- MnAgK2Cl6 (#87): r²SCAN+U theoretical density 3.00 g/cm3, formation energy ΔE_cp relative to the most competing phases 3 meV/atom, total density of states (TDOS) at E_F 0.12 per eV per atom
- Fe4CoNiO8 (#12): r²SCAN+U theoretical density 5.30 g/cm3, formation energy ΔE_cp relative to the most competing phases 0 meV/atom
- AgSe5 (#5): r2SCAN theoretical density 5.01 g/cm3, formation energy ΔE_cp relative to the most competing phases 58 meV/atom, cohesive energy per atom 2.57 eV per atom
- germanium tetrahydride (GeH4) (#166): r²SCAN+rVV10 theoretical density 2.81 g/cm3, formation energy ΔE_cp relative to the most competing phases 309 meV/atom, cohesive energy per atom 2.38 eV per atom, total density of states (TDOS) at E_F 0.09 per eV per atom
- Ga4Au4Ca3 (#71): r2SCAN theoretical density 8.68 g/cm3, formation energy ΔE_cp relative to the most competing phases 81 meV/atom, cohesive energy per atom 3.46 eV per atom, total density of states (TDOS) at E_F 0.46 per eV per atom
- Bi2O2Se (I4/mmm): vdW-DF-cx theoretical density 9.56 g/cm3, formation energy ΔE_cp relative to the most competing phases -74 meV/atom
- BaK2Br6 (#123): r2SCAN theoretical density 3.72 g/cm3, formation energy ΔE_cp relative to the most competing phases 93 meV/atom, cohesive energy per atom 2.96 eV per atom
- AuCu2K3Te3 (#194): PBE theoretical density 4.91 g/cm3, formation energy ΔE_cp relative to the most competing phases 21 meV/atom, cohesive energy per atom 2.82 eV per atom, total density of states (TDOS) at E_F 0.01 per eV per atom
- NiCs2As2 (#63): r2SCAN theoretical density 4.76 g/cm3, formation energy ΔE_cp relative to the most competing phases 202 meV/atom, cohesive energy per atom 2.69 eV per atom, total density of states (TDOS) at E_F 0.43 per eV per atom
- anti-PbCl2-type caesium sulphide: r²SCAN+rVV10 theoretical density 4.23 g/cm3, cohesive energy per atom 2.82 eV per atom [experiment: density = 4.19 g/cm³ (direct density measurement), cohesive energy = 2.74 eV per atom (heats of formation)]
- pearl ash (K2CO3) (#59): r2SCAN theoretical density 2.22 g/cm3, cohesive energy per atom 4.86 eV per atom [experiment: K2CO3 (monoclinic, P21/c): density = 2.428 g/cm³]
- BiLiP2O7 (#1): r2SCAN theoretical density 4.61 g/cm3, formation energy ΔE_cp relative to the most competing phases 21 meV/atom, cohesive energy per atom 5.01 eV per atom